Calculated properties

With r²SCAN, we obtain for BeZnGe2As4 (I-4, #82) (at a temperature of 300 K) a lattice thermal conductivity of 28 W/(m K), an isotopically pure lattice thermal conductivity of 30 W/(m K), a lattice thermal conductivity in 100 nm grains of 9.4 W/(m K), a lattice thermal diffusivity of 16 mm²/s, an isochoric heat capacity of 1.76 MJ/(m³ K) and a heat capacity weighted anharmonic linewidth percent of frequency of 0.42.